When gaseous Si(NMe2)2(OEt) (name: bis(dimethylamido)(ethoxo)silicon) is calculated with ωB97X-D3(BJ), the zero-point energy is 6.481 eV.

We ran ωB97M-V//ωB97X-D3(BJ) on dissociative ionization of gaseous FeO₂ into FeO + O⁺ + 2 e⁻ by electron impact (remark: not checked against measurements; unsure, as CCSD(T) disagrees; a ground state's spin is unsure) and found that its thermochemical threshold energy at 0 K is 17.40 eV.

When the etch step (*O)2SiF2 + CH2F2(g) → (*O)SiF3 + *OCH2F (CH2F2 breaking the Si-O back bond) on SiO₂(0001) (α-quartz, 9.7 geminal SiOH/nm²) (periodic slab with a lateral area of 1.44 nm²) is calculated with transition-state theory on rev-vdW-DF2//r2SCAN+rVV10 (remark: r2SCAN+rVV10 missed its lab check on barriers; a lower path may exist), the log10 of the rate of crossing the barrier in s⁻¹ (from the gas at 1 Torr, per free site, 25 °C) is -44.7, the log10 of the rate of crossing the barrier in s⁻¹ (from the gas at 1 Torr, per free site, 250 °C) is -25.2, the log10 of the rate of crossing the barrier in s⁻¹ (from the gas at 1 Torr, per free site, 600 °C) is -14.6, the log10 of the rate constant of crossing the barrier in s⁻¹ (from the adsorbed state, 25 °C) is -39.1, the log10 of the rate constant of crossing the barrier in s⁻¹ (from the adsorbed state, 250 °C) is -17.8 and the log10 of the rate constant of crossing the barrier in s⁻¹ (from the adsorbed state, 600 °C) is -6.3.

When the Ge_Si–Va_N complex in β-Si₃N₄ (charge -2, spin 1/2, on the N site with 3 Si at a mean 1.74 Å, about Cs symmetry, nucleus: N with 2 Si at 1.69 to 1.72 Å and 1 Ge at 2.01 Å, 2.01 Å from the atom with the most spin) is calculated with r2SCAN on HSE06 geometries (remark: in a test radical the isotropic part was over 25% off the all-electron value), the isotropic ¹⁴N hyperfine coupling a is -4.89 MHz and the axial ¹⁴N hyperfine coupling b (A∥ = a + 2b) is -0.32 MHz.

We ran r2SCAN with semicore states on an In atom (bonded to 6 O at 2.11 to 2.56 Å) in InGaZnO₄ in the amorphous state (quenched structure 5, no defects) (remark: such values missed their lab check, which had only other elements; a learned potential made the glass) and found that its quadrupole coupling C_Q of ¹¹⁵In is 161 MHz.

When the point defect Pt_Si in Si (charge 0, atom: Si with 1 Pt at 2.34 Å and 3 Si at 2.34 to 2.39 Å, 2.3 Å from the defect) is calculated with PBEsol ΔSCF on r2SCAN geometries (remark: such values missed their lab check; the ground state's spin is unsure; one k-point can split like atoms by about 0.3 eV; the frozen core may make Si's shifts 10 to 20% too large; less sure, as charge may have moved towards the hole), the core-level Si 2p binding-energy shift (relative to the perfect crystal) is 0.09 eV.

When tetragonal (P42/nmc) HfO2 with Y on 12.5% of the cation sites, Si on 6.25% of the cation sites and compensating vacancies on 3.12% of the O sites (stress-free, one quasi-random Hf26Y4Si2O62 cell) is calculated with r2SCAN+rVV10 (remark: this method missed its lab check; the polar phase is strongly distorted), the energy relative to the polar Pca21 phase is -56.7 meV per formula unit.

We ran rev-vdW-DF2 on Mo(C₆H₆)₂ on β-Mo₂N(001) with both Mo and N atoms in the terminating layer (remark: this method missed its lab check) and found that its adsorption energy (negative if bound) is -1.70 eV and its formation energy (against Mo(s), CH4(g) and H2(g)) is 12.52 eV.